Calculated properties

DFT (r2SCAN) gives Cu$_{6}$SrGe$_{2}$ in P4/mmm a Bader partial charge averaged over Sr sites of 1.37 e, a Bader partial charge averaged over Cu sites of -0.05 e and a Bader partial charge averaged over Ge sites of -0.52 e. DFT (r2SCAN) gives InPdLa$_{4}$ in F$\bar{4}$3m a shear modulus of 16.0 GPa, an elastic modulus of 43.0 GPa, a Poisson's ratio of 0.34, a ρ$_{calc}$ of 6.85 g/cm³, a bulk modulus −V(∂P/∂V) of 45.7 GPa and a universal anisotropy index (5G_V/G$_{R}$ + K$_{V}$/K$_{R}$ − 6) of 0.00. r2SCAN+rVV10 gives Ca$_{5}$Sb$_{2}$As$_{2}$ in Cmce a stiffness matrix element C$_{11}$ of 88.3 GPa, a stiffness matrix element C$_{12}$ of 22.1 GPa, a stiffness matrix element C$_{13}$ of 24.2 GPa, a stiffness matrix element C$_{22}$ of 97.8 GPa, a stiffness matrix element C$_{23}$ of 30.6 GPa and a stiffness matrix element C$_{33}$ of 92.3 GPa. DFT (r2SCAN) predicts that Nb$_{2}$SrAs$_{2}$ in I4/mmm has a NN Nb–As separation of 2.66 Å and a NN Sr–As separation of 3.31 Å. r2SCAN+rVV10 predicts that InKCl$_{2}$ in P4/mmm has a mean Bader atomic volume of potassium of 21.4 Å^3, a mean Bader atomic volume of indium of 30.6 Å^3 and a mean Bader atomic volume of chlorine of 35.7 Å^3. DFT (r2SCAN) gives M-type TaLuO$_{4}$ in C2/c a Bader partial charge averaged over Lu sites of 2.28 e, a Bader partial charge averaged over Ta sites of 2.96 e and a Bader partial charge averaged over O sites of -1.31 e. DFT (r2SCAN) gives CuMgSi in C2/m a 450 nm reflectance of 54 %, a 550 nm reflectance of 53 %, a 633 nm reflectance of 52 % and a 650 nm reflectance of 53 %. DFT (r2SCAN) gives YSc2Al2 in P4/mbm a computed E$_{g}$ of 0.00 eV. DFT (r2SCAN) gives Sc$_{8}$Ge$_{3}$PS$_{4}$ in R$\bar{3}$m an absorptive part of the interband relative permittivity at 0.5 eV of 8.9, an absorptive part of the interband relative permittivity at 0.75 eV of 10, an absorptive part of the interband relative permittivity at 1 eV of 9.5, an absorptive part of the interband relative permittivity at 1.25 eV of 13, an absorptive part of the interband relative permittivity at 1.5 eV of 14 and an absorptive part of the interband relative permittivity at 2 eV of 14. r2SCAN+rVV10 gives Ba$_{2}$SiS in Cmcm a shear modulus of 21.3 GPa, an elastic modulus of 54.0 GPa, a Poisson's ratio of 0.27, a ρ$_{calc}$ of 4.27 g/cm³, a bulk modulus −V(∂P/∂V) of 38.1 GPa and a universal anisotropy index (5G_V/G$_{R}$ + K$_{V}$/K$_{R}$ − 6) of 1.1. r2SCAN + SOC gives GeSiO4 in I-4 a r2SCAN gap with SOC of 5.58 eV. r2SCAN+rVV10 predicts that Na4ScPu3Se8 in R-3m has a basal-plane hole effective mass of 40 mₑ. DFT (r2SCAN) predicts that Ga$_{6}$ZnAg$_{5}$ in C2/m has an Ag 4d partial density of states at the Fermi level per eV per Ag atom of 0.063, a Zn 3d partial density of states at the Fermi level per eV per Zn atom of 0.010, a Ga 4s partial density of states at the Fermi level per eV per Ga atom of 0.11 and a Ga 4p partial density of states at the Fermi level per eV per Ga atom of 0.35. DFT (r2SCAN) gives LaN in Pmmn an energy above the hull (EAH) of 11 meV/atom, a cohesive energy of the solid of 5.88 eV per atom and a ρ$_{calc}$ of 6.79 g/cm³. Experimentally, LaN (Fm-3m) has a cohesive energy of 1205 kJ/mol (heats of formation) and a density of 6.813 g/cm³ (X-ray). DFT (r2SCAN) gives Y2CrZnC in P4/mmm a mean Bader atomic volume of yttrium of 16.4 Å^3, a mean Bader atomic volume of chromium of 18.5 Å^3, a mean Bader atomic volume of zinc of 29.6 Å^3 and a mean Bader atomic volume of carbon of 16.0 Å^3. DFT (r2SCAN) gives Zn$_{6}$AuPd$_{2}$ in P$\bar{6}$2m a principal component of the electric field gradient at the palladium site of -1.08 ×10²¹ V/m², a Pd-site field-gradient asymmetry parameter of 0.00, a magnitude of the Pd quadrupole coupling constant of 17.2 MHz and a highest ν$_{NQR}$(Pd) of 5.15 MHz. DFT (r2SCAN) predicts that MgTi2Rh3 in P4/mmm has a mean Bader atomic volume of magnesium of 5.4 Å^3, a mean Bader atomic volume of titanium of 9.2 Å^3 and a mean Bader atomic volume of rhodium of 21.7 Å^3. DFT (r2SCAN) predicts that Y$_{5}$Ge$_{2}$O$_{12}$ in C2/m has a bulk modulus B of 168 GPa. DFT (r2SCAN) gives Zn$_{2}$Pd$_{8}$Mn in C2/m a Mn 3d partial density of states at the Fermi level per eV per Mn atom of 0.11, a Pd 4d partial density of states at the Fermi level per eV per Pd atom of 0.50 and a Zn 3d partial density of states at the Fermi level per eV per Zn atom of 0.006. DFT (r2SCAN) gives Zn$_{3}$Ni$_{4}$ in R$\bar{3}$ a ΔH$_{f}$ of -0.19 eV per atom. r2SCAN+rVV10 predicts that Ca$_{2}$As in Fm$\bar{3}$m has a Bader partial charge averaged over Ca sites of 1.29 e and a Bader partial charge averaged over As sites of -2.58 e. r2SCAN+rVV10 gives C6H4Cl2CuN2 in P21/c a Cu 3d electron count per atom (filled states) of 9.3, a barycentre of the filled part of the Cu 3d band referenced to the valence band edge E$_{v}$ of -2.25 eV, a C 2p electron count per atom (filled states) of 2.6, a barycentre of the filled part of the C 2p band referenced to the valence band edge E$_{v}$ of -5.25 eV, a N 2p electron count per atom (filled states) of 3.5 and a barycentre of the filled part of the N 2p band referenced to the valence band edge E$_{v}$ of -4.31 eV. DFT (r2SCAN) predicts that Rh2PdPt3 in P4/mmm has a largest local spin moment inside an integration sphere of 0.72 Bohr magnetons. hybrid DFT (HSE06) predicts that CrIn$_{2}$CsF$_{6}$ in Pnnm has a computed minimum direct band gap of 3.76 eV. DFT (r2SCAN) gives InCuIrSc in F$\bar{4}$3m an abs. cross section per particle volume (small sphere in water, 400–700 nm) of 16 μm²/μm³ and an abs. cross section per particle volume (small sphere in water, 700–1350 nm) of 7.9 μm²/μm³. DFT (r2SCAN) gives Zn$_{4}$Sr$_{3}$Ge$_{4}$ in Immm a bulk modulus B of 57 GPa. DFT (r2SCAN) predicts that NiCaGe$_{3}$ in I4mm has a mean imaginary part of the interband dielectric function from 800 to 2500 nm of 36. DFT (r2SCAN) predicts that SnIrNi$_{2}$ in P4/mmm has a width of the energy range where the principal components of Re ε differ in sign of 0.00 eV and a mean imaginary part of the interband dielectric function from 800 to 2500 nm of 44. DFT (r2SCAN) predicts that Mg2ZrIn4Sn in I4/mmm has a width of the energy range where the principal components of Re ε differ in sign of 0.00 eV and a mean imaginary part of the interband dielectric function from 800 to 2500 nm of 60. DFT (r2SCAN) predicts that Ag$_{5}$Cu in C2/m has an unscreened Drude plasma frequency ħω_p of 8.90 eV, a minimum principal-axis bare plasma energy ħω_p,min of 8.77 eV, a plasmonic quality factor −ε$_{1}$/ε$_{2}$ at 633 nm of 11, an opaque-surface solar absorptance α$_{sol}$ of 11 %, a luminous transmittance of a 10 nm thick film of 59 % and a width of the energy range where the principal components of Re ε differ in sign of 0.00 eV. DFT (r2SCAN) gives BiNbHf$_{2}$ in P4/mmm a Hf 5d partial density of states at the Fermi level per eV per Hf atom of 0.62, a Nb 4d partial density of states at the Fermi level per eV per Nb atom of 0.68, a Bi 6s partial density of states at the Fermi level per eV per Bi atom of 0.037 and a Bi 6p partial density of states at the Fermi level per eV per Bi atom of 0.13. DFT (r2SCAN) predicts that ErAuO3 in P21/m has a NN Au–O separation of 1.99 Å and a NN Er–O separation of 2.29 Å.